First-principles data

The recoil ejection of F from the surface of initially clean W(110) with 4.7 F atoms added per nm² (F bonded to 3 W atoms of the slab and 0.12 Å lower than the highest atom, initial velocity along the outward normal, 0.85 nm² supercell, T = 0 K) was studied in r²SCAN (remark: this method missed its lab check on differences between elements' cohesive energies), where its energy to remove a neutral F atom to infinity without relaxation equals 5.17 eV.